With r2SCAN, we obtain for tetragonal magnesium tungsten cobalt boride (Mg2WCo5B2) in P4/mbm a field gradient Vzz (B) of -0.09 ×10²¹ V/m², a field gradient's asymmetry (B) of 0.79, a quadrupole coupling size (B) of 0.092 MHz and a highest NQR line (B) of 0.050 MHz. With r2SCAN, we obtain for Na2TiV2Se6 in P-1 a net moment of 0.4 μB per atom. Calculations on CoNi9Ga2 in P4/mmm with r2SCAN yield a permittivity at 633 nm (ε1) of -13 and a permittivity at 633 nm (ε2) of 24. With r2SCAN, we obtain for VCrMn2 in P4/mmm a volume of 14 Å³ per atom. With r2SCAN, we obtain for rhombohedral intermetallic Y3MgPd8 in R3m a volume of 18 Å³ per atom. With r2SCAN shifted to the HSE06 gap, we obtain for tetragonal cesium americium oxide (Cs2AmO4) in I4/mmm a refractive index at 589 nm (across c) of 2.74 and a refractive index at 589 nm (along c) of 2.25. With r2SCAN, we obtain for monoclinic intermetallic Sc3Ag2Zn4 in C2/m a bulk modulus of 86 GPa. With r2SCAN, we obtain for tetragonal SrAcON in P4/mmm an electrons per atom (filled shells, Ac 6d) of 1.4, a band centre from the valence band top (filled shells, Ac 6d) of -2.51 eV, an electrons per atom (filled shells, Ac 5f) of 0.4, a band centre from the valence band top (filled shells, Ac 5f) of -2.47 eV, an electrons per atom (filled shells, O 2p) of 5.1 and a band centre from the valence band top (filled shells, O 2p) of -3.49 eV.